Calculated properties

formula; space group; system; theory; remark; average displacement of first-nearest-neighbor atoms away from the defect site [Å]; maximum host-atom displacement [Å]
Ga3PtZr2; #194; neutral zirconium-on-platinum antisite defect, 36 atoms per supercell; DFT (r2SCAN); -; 0.095; 0.095
LiHAlPO5; #2; neutral vacancy on the aluminum sublattice (site 1 of 2), 36 atoms per supercell; DFT (r2SCAN); -; 0.039; 1.594
HgCd2Mg3Te6; #156; neutral cadmium-on-magnesium antisite defect (site 3 of 3), 48 atoms per supercell; DFT (r2SCAN); -; 0.037; 0.038
Pd2AuSn; P4/mmm; neutral Sn vacancy, 32-atom cell; DFT (r2SCAN); -; -0.017; 0.141
Nb4TaSi3; #15; neutral vacancy on the niobium sublattice, 32 atoms per supercell; DFT (r2SCAN); -; -0.002; 0.101
TiNbVSn; F-43m; neutral Nb-on-V antisite, 32-atom cell; DFT (r2SCAN); doubtful; 0.037; 0.041
Al4Co2Mn; #166; neutral cobalt-on-manganese antisite defect, 42 atoms per supercell; DFT (PBEsol); -; -0.022; 0.077
AlCuNiZr; #164; neutral vacancy on the nickel sublattice, 32 atoms per supercell; DFT (r2SCAN); -; -0.007; 0.194
AgYMg2; #216; neutral yttrium-on-magnesium antisite defect (next to 4 Mg and 4 Y), 32 atoms per supercell; DFT (r2SCAN); -; 0.092; 0.106
Pt5S4Se3Te3; #156; neutral selenium-on-platinum antisite defect (site 1 of 5), 45 atoms per supercell; r2SCAN+D3(BJ); -; 0.141; 0.211
Al3Pt2Ir; #139; neutral vacancy on the aluminum sublattice (next to 4 Al, 2 Ir and 6 Pt), 24 atoms per supercell; DFT (r2SCAN); -; -0.019; 0.258
Pt2SnSSe5; #156; neutral vacancy on the selenium sublattice (site 2 of 5), 36 atoms per supercell; r2SCAN+D3(BJ); -; 0.042; 0.060